Formula, Case, Functional, Remark, Lower limit of log10 of the uptake rate on F-covered TiN over that on SiO2 (250 °C), Lower limit of log10 of the uptake rate on F-covered TiN over that on SiO2 (350 °C), Upper limit of log10 of the uptake rate on F-covered TiN over that on SiO2 (250 °C), Upper limit of log10 of the uptake rate on F-covered TiN over that on SiO2 (350 °C)
"TiN(111), with a full layer of F in the places of the next N versus amorphous SiO2 with 4.1 OH per nm²", "initial uptake of tricarbonyl(trimethylenemethane)ruthenium with no inhibitor, precursor at 10 Pa", transition-state theory on optB88-vdW//r2SCAN+rVV10 (no better than guessing on published processes), "r2SCAN+rVV10 missed its lab check on sticking probabilities; first steps on ideal surfaces, not a film's selectivity; one patch of a glass that a learned potential made; the limits are for a further step that takes 1 s or no time; the reference surface relaxed to a lower form; the slab has a lower form; this approach missed its lab check on selectivity; uptake on F-covered TiN may be too high", -11.2, -9.0, -9.0, -5.1